| formula | system | theory | remark | Arrhenius activation energy Ea,des for desorption of the intact molecule, T = 250 °C [eV] | base-10 logarithm of the rate constant for desorption of the intact molecule in s⁻¹ at 150 °C | base-10 logarithm of the rate constant for desorption of the intact molecule in s⁻¹ at 250 °C | base-10 logarithm of the rate constant for desorption of the intact molecule in s⁻¹ at 350 °C | base-10 logarithm of the rate constant for desorption of the intact molecule in s⁻¹ at 450 °C |
|---|---|---|---|---|---|---|---|---|
| α-cristobalite SiO2(101) with 4.9 single silanols per nm² | aniline adsorbed, 1.63 nm² cell | transition-state theory on ωB97M-V//r2SCAN+rVV10 | not checked against measurements | 0.74 | 8.5 | 10.2 | 11.4 | 12.2 |